First-principles data

Calculations on Cr on Zn's site in wurtzite ZnO in P63mc (charge +1, 3 unpaired electrons) with GGA-PBEsol (remark: the force constants are rough; sensitive to a small gap between the defect's levels) yield an on-site force constant of Cr along the softest direction of 18.4 eV/Å², an on-site force constant of Cr along the intermediate principal axis of 18.7 eV/Å² and a Cr self-force constant along the stiffest principal axis of 22.3 eV/Å².